Calculated properties

LC-ωPBE-D3(BJ)/SMD//B3LYP-D4 gives Ge–H bond scission by OH⁻(aq) in the SiGe model cluster GeH(SiH₃)₂–H (direct mechanism with no adduct intermediate, 3 additional explicit waters, etchant concentration 1 mol/L) (remark: this method missed its lab check; ωB97M-V's barriers for Ge and SiGe are far above those from measured etch rates) an activation free energy at 25 °C (largest rise from the reactants or any earlier minimum) of 129.9 kJ/mol and a log₁₀(k_TST/s⁻¹) per bond (25 °C, [etchant] = 1 M) of -10.0.

PBE0-D3(BJ)/SMD//B3LYP-D4 predicts that the acid hydrolysis of the Si-O bond in the silicon oxynitride cluster model Si(NH₂)(OH)₂-OSiH₃ by aqueous H₃O⁺ (3 additional explicit water molecules, 1 M etchant, associative mechanism) (remark: this method missed its lab check; probably overstates the barrier, as another protonated group would leave first) has an activation free energy at 25 °C (largest rise from the reactants or any earlier minimum) of 36.8 kJ/mol and a log₁₀(k_TST/s⁻¹) per bond (25 °C, [etchant] = 1 M) of 6.3.

r2SCAN-D4/SMD//B3LYP-D4 gives In–P hydrolysis (cluster: In(OH)₂(H₂O)-PH₂, model for: InP, reagent and solvent: water) (1 further explicit water, in pure water, hydrolysis) (remark: this method missed its lab check; the metal has fewer neighbors than in many solids, so may react far more easily than its film; the metal may hold too few waters; ωB97M-V's barriers on metals are below measured ones) an activation free energy at 25 °C (largest rise from the reactants or any earlier minimum) of 79.2 kJ/mol and a base-10 logarithm of the per-bond Eyring rate (s⁻¹) in neat water at 25 °C of -1.1.

ωB97M-V/C-PCM//B3LYP-D4 gives the acid-hydrolytic rupture of the Si–N linkage of Si(NH₂)₃-NHSiH₃ (a molecular model of silicon nitride) by H₃O⁺ in aqueous media (microsolvated by 3 extra waters, 1 mol/L etchant, associative route, not the most favorable path found) (remark: this method missed its lab check; ωB97M-V's Si-N barriers are far below those from measured etch rates) an activation free energy at 25 °C (largest rise from the reactants or any earlier minimum) of 78.0 kJ/mol.

ωB97M-V/C-PCM//B3LYP-D4 gives Si-Si oxidation in the SiHF₂-SiH₃ silicon cluster model by H₂O₂(aq) (multistep oxidation in 1 M etchant with 3 extra explicit solvent waters) (remark: this method missed its lab check) an activation free energy at 25 °C (largest rise from the reactants or any earlier minimum) of 70.4 kJ/mol and a log₁₀(k_TST/s⁻¹) per bond (25 °C, [etchant] = 1 M) of 0.5.

ωB97M-V/SMD//B3LYP-D4 gives hydrolytic cleavage of the silicon–nitrogen bond of the SiCN model compound Si(CH₃)(NH₂)₂-NHSiH₃ by H₃O⁺ in aqueous acid (microsolvated by 3 extra waters, 1 mol/L etchant, associative route, not the most favorable path found) (remark: this method missed its lab check; ωB97M-V's Si-N barriers are far below those from measured etch rates) an activation free energy at 25 °C (largest rise from the reactants or any earlier minimum) of 82.7 kJ/mol.

ωB97M-V/SMD//B3LYP-D4 gives HF-mediated Si–N bond breaking with H₃O⁺ participation in the Si(NH₂)₂F-NHSiH₃ cluster model of SiN_x in aqueous media (microsolvated by 3 additional H2O, c(preassociated etchant) = 1 mol/L, competing associative path, not the lowest path found) (remark: this method missed its lab check; ωB97M-V's Si-N barriers are far below those from measured etch rates) an activation free energy at 25 °C (largest rise from the reactants or any earlier minimum) of 26.7 kJ/mol.

PBE0-D3(BJ)/SMD//B3LYP-D4 predicts that the wet-etch step in which aqueous HF₂⁻ breaks the Sn-O bond of the SnO₂ cluster model Sn(OH)₃-OSn(OH)₃ (3 additional explicit waters, etchant concentration 1 mol/L, via initial coordination of the entering group to the metal) (remark: this method missed its lab check; the metal has fewer neighbors than in many solids, so may react far more easily than its film; the metal may hold too few waters; ωB97M-V's barriers on metals are below measured ones; forms with a further bridge, which can be much lower, were left out) has an activation free energy at 25 °C (largest rise from the reactants or any earlier minimum) of 42.6 kJ/mol and a log₁₀(k_TST/s⁻¹) per bond (25 °C, [etchant] = 1 M) of 5.3.